Computed values

With r2SCAN with HSE06 band edges, we obtain for a vacancy on the N sublattice in Ba2C6MgN6O6 [R-3] (remark: further charges may be stable) an E(1+/0) - E_VBM of 3.02 eV, an E_CBM - E(1+/0) of 2.68 eV, an E(0/1-) - E_VBM of 4.09 eV and an E_CBM - E(0/1-) of 1.61 eV.
Calculations on an Y–Ti defect pair (Y_Hf–Ti_Hf) in monoclinic HfO2 [P2_1/c] with PBE0 (remark: the host may rearrange around Ti_Hf–Y_Hf(+1)) yield an E(1+/0) - E_VBM of 0.64 eV.